Calculated properties

Crystal, Symmetry, System, expt., Functional, Remark, Theoretical E_gap [eV]
trigonal Sc2SnGeO5, #156, -, -, B3PW91, -, 0.9
orthorhombic Mg5SSe4, #71, -, -, HSE, -, 2.7
monoclinic Sc6Bi2SbS3, #12, -, -, r²SCAN+SOC, -, 0.0
monoclinic Ru2CuAl6, #12, ordered variant in Immm, -, optB88-vdW, -, 0.0
rhombohedral Sn2Te3, #166, +3.6% (0001) biaxial strain, -, r²SCAN+rVV10, -, 0.0
monoclinic FeCo4Mn8, #12, at 8 GPa, -, HISS, -, 0.0
monoclinic MgZrFeGe2, #12, -, -, HSE, -, 0.0
monoclinic Ag2HgSiSe2Te2, #6, -, -, r²SCAN, doubtful: the gap is so narrow that the bands may be crossed or inverted, 0.1
NiPt, P2/m, "+3% uniaxial strain along [001], other dimensions held", "unstrained Pt0.5Ni0.5 (alloy, disordered fcc, Fm-3m): band gap 0 eV (a metal, no gap)", HSE, -, 0.0
trigonal W2C, #162, +0.8% [0001] uniaxial strain, "unstrained W2C (orthorhombic, Pbcn): band gap 0 eV (metallic, no gap)", HSE12s, -, 0.0
trigonal BaPb2Te3, #164, "+1% (0001) biaxial strain, out-of-plane dimension fixed", -, DD-r²SCANH, -, 1.8
triclinic C14N2H6SeO, #1, -, -, HSE06+D3(BJ), -, 2.5
tetragonal Zr2IrNi3Si4, #115, -, -, r²SCAN, -, 0.0
cubic Ni4SnSiO8, #216, parallel spins, -, LDA, doubtful: the gap is so narrow that the bands may be crossed or inverted, 0.1
Mg6RuS6O2, I4/mmm, -, -, HSE03, -, 1.9
tetragonal TaAu8, #139, -, -, LAK, -, 0.0